## (1 0 0) tetragonal Ga$_3$As$_2$P surface (space group I$\bar{4}$m2), 10.0-Å-thick slab
PBE0@PBE results
computed minimum direct band gap: 2.647 eV

## monoclinic Al$_3$BP$_4$ (space group Cm)
DFT-PBE results
computed minimum direct band gap: 0.827 eV